Relaxed structures from a DFT study of the aqueous cleavage of the Si-O bond of Si-OH at a corner of the cube Si8O12, whose other corners bear H (a cluster model of SiO2) by water; 3 further explicit waters

They can include metastable forms and fragments. Learned potentials proposed many of the starting structures.

The reactants' complex (16 H, 17 O and 8 Si atoms, singlet), relaxed in B3LYP-D4 in a continuum of water:
41
pbc="F F F"
O -2.668 -1.753 -2.552
Si -3.261 -2.241 -1.111
O -3.252 -0.974 -0.085
Si -2.482 0.106 0.858
O -1.692 1.186 -0.089
Si -0.666 1.354 -1.357
O -1.2 0.454 -2.603
Si -1.449 -0.989 -3.322
O -0.095 -1.888 -3.201
Si 1.01 -2.658 -2.28
O 0.238 -3.662 -1.253
Si -0.824 -3.92 -0.043
O -2.304 -3.419 -0.516
O -0.367 -3.06 1.265
Si -0.05 -1.59 1.901
O -1.392 -0.668 1.788
O 1.149 -0.897 1.049
Si 1.788 -0.338 -0.34
O 3.286 0.21 -0.123
O 0.808 0.834 -0.91
O 1.846 -1.553 -1.421
O 3.269 2.325 1.471
O -0.481 3.369 1.661
O 1.735 4.173 0.25
O 1.144 1.752 3.182
H -4.622 -2.741 -1.278
H -3.441 0.817 1.699
H -0.609 2.761 -1.743
H -1.795 -0.796 -4.727
H 1.922 -3.419 -3.129
H -0.866 -5.341 0.288
H 0.336 -1.734 3.302
H 3.39 1.007 0.471
H 4.095 2.709 1.802
H 2.793 3.055 0.987
H -1.086 2.798 1.16
H 0.025 2.752 2.246
H 1.623 4.004 -0.698
H 0.871 3.922 0.664
H 1.975 1.917 2.679
H 1.301 2.136 4.057

The products' complex (16 H, 17 O and 8 Si atoms, singlet), relaxed in B3LYP-D4 in a continuum of water:
41
pbc="F F F"
O -1.845 2.19 -3.018
Si -0.279 2.595 -3.229
O 0.505 1.339 -3.913
Si 0.921 -0.238 -3.865
O -0.424 -1.14 -3.677
Si -1.731 -1.587 -2.811
O -2.705 -0.292 -2.616
Si -2.9 1.267 -2.183
O -2.586 1.426 -0.591
Si -1.669 1.11 0.717
O -0.288 1.991 0.638
Si 0.959 2.446 -0.323
O 0.383 2.91 -1.773
O 1.953 1.17 -0.519
Si 2.141 -0.384 -0.981
O 1.915 -0.483 -2.595
O 1.024 -1.303 -0.238
Si -0.515 -1.741 0.06
O 0.718 -2.654 3.295
O -1.248 -2.112 -1.344
O -1.279 -0.468 0.733
O -0.58 -3.038 1.013
O 0.972 1.205 3.383
O -0.914 -0.612 4.219
O 2.636 -0.858 2.683
H -0.181 3.771 -4.089
H 1.599 -0.609 -5.104
H -2.45 -2.65 -3.505
H -4.267 1.695 -2.468
H -2.392 1.465 1.935
H 1.679 3.546 0.31
H 3.486 -0.842 -0.646
H 1.035 -3.399 3.827
H 3.404 -0.821 3.273
H -0.099 -2.985 1.887
H 0.596 1.663 2.615
H 0.243 0.626 3.718
H -1.039 -0.645 5.18
H 1.512 -2.082 3.104
H -0.396 -1.421 3.998
H 2.105 -0.049 2.899

An intermediate (16 H, 17 O and 8 Si atoms, singlet), relaxed in B3LYP-D4 in a continuum of water:
41
pbc="F F F"
O -1.93 -1.897 2.428
Si -1.661 -0.885 3.678
O -0.055 -0.673 3.861
Si 1.398 -0.381 3.172
O 1.609 -1.42 1.928
Si 1.177 -1.657 0.366
O -0.341 -2.263 0.333
Si -1.893 -2.149 0.814
O -2.611 -0.892 0.067
Si -2.601 0.681 -0.38
O -2.791 1.602 0.956
Si -2.329 1.933 2.484
O -2.36 0.553 3.36
O -0.815 2.529 2.479
Si 0.685 2.373 1.825
O 1.437 1.147 2.617
O 0.58 2.089 0.255
Si 0.444 1.043 -1.095
O 1.328 2.053 -2.087
O 1.216 -0.244 -0.408
O -1.209 1.014 -1.125
O 0.294 -0.027 -2.74
O 2.544 -1.225 -3.493
O 3.786 1.157 -3.061
O -1.471 -2.057 -2.837
H -2.228 -1.45 4.901
H 2.453 -0.584 4.162
H 2.096 -2.623 -0.237
H -2.603 -3.385 0.495
H -3.723 0.932 -1.284
H -3.248 2.902 3.078
H 1.426 3.608 2.095
H 1.603 2.854 -1.614
H -0.411 -0.728 -2.726
H 1.134 -0.499 -3.019
H 2.838 -1.873 -2.834
H 3.137 -0.44 -3.372
H 2.933 1.551 -2.768
H 4.023 1.635 -3.871
H -2.41 -1.878 -2.669
H -1.451 -2.425 -3.734

An intermediate (16 H, 17 O and 8 Si atoms, singlet), relaxed in B3LYP-D4 in a continuum of water:
41
pbc="F F F"
O -2.648 -1.549 -2.309
Si -3.102 -2.262 -0.916
O -3.044 -1.164 0.291
Si -2.307 0.096 1.015
O -1.749 1.125 -0.113
Si -0.638 1.434 -1.281
O -1.04 0.548 -2.598
Si -1.414 -0.926 -3.186
O -0.127 -1.912 -3.072
Si 1.135 -2.372 -2.114
O 0.544 -3.501 -1.069
Si -0.597 -3.85 0.034
O -2.072 -3.478 -0.568
O -0.351 -2.962 1.381
Si 0.191 -1.536 1.969
O -1.048 -0.448 1.911
O 1.427 -0.994 1.1
Si 1.979 0.061 -0.085
O 3.624 0.119 -0.427
O 0.83 1.078 -0.747
O 1.764 -1.123 -1.365
O 2.281 1.358 1.135
O -0.143 4.093 1.631
O 0.399 2.006 2.851
O 1.919 3.838 0.241
H -4.459 -2.785 -1.046
H -3.253 0.786 1.89
H -0.728 2.85 -1.643
H -1.833 -0.806 -4.581
H 2.11 -3.051 -2.976
H -0.557 -5.273 0.364
H 0.565 -1.725 3.372
H 3.866 -0.516 -1.115
H 3.103 1.223 1.628
H 2.156 2.908 0.535
H -0.948 4.026 1.088
H -0.031 3.189 2.194
H -0.271 1.302 2.812
H 1.133 1.703 2.227
H 2.636 4.411 0.554
H 0.699 4.078 0.99

An intermediate (16 H, 17 O and 8 Si atoms, singlet), relaxed in B3LYP-D4 in a continuum of water:
41
pbc="F F F"
O -1.74 -3.21 -0.373
Si -0.406 -4.142 -0.254
O 0.366 -3.785 1.137
Si 0.89 -2.614 2.15
O -0.324 -1.549 2.394
Si -1.064 -0.242 1.742
O -2.106 -0.756 0.588
Si -2.367 -1.736 -0.69
O -1.632 -1.123 -2.005
Si -0.324 -0.414 -2.684
O 0.827 -1.56 -2.881
Si 1.643 -2.805 -2.218
O 0.58 -3.828 -1.514
O 2.67 -2.244 -1.087
Si 2.831 -1.168 0.147
O 2.158 -1.849 1.481
O 2.123 0.214 -0.233
Si 0.794 1.294 -0.279
O -0.623 2.643 -0.393
O 0.047 0.721 1.08
O 0.2 0.779 -1.733
O -3.065 1.768 -1.069
O 1.577 4.648 1.743
O 1.773 2.64 -0.155
O -1.06 3.996 1.854
H -0.785 -5.553 -0.262
H 1.279 -3.215 3.424
H -1.812 0.451 2.791
H -3.804 -1.856 -0.93
H -0.687 0.115 -3.998
H 2.384 -3.518 -3.258
H 4.262 -0.986 0.405
H -1.509 2.29 -0.684
H -3.433 1.345 -0.277
H -3.66 2.513 -1.248
H 1.747 5.507 1.328
H 1.688 3.985 1.022
H -1.209 3.402 2.606
H 2.707 2.388 -0.087
H -0.13 4.321 1.958
H -0.805 3.136 0.461
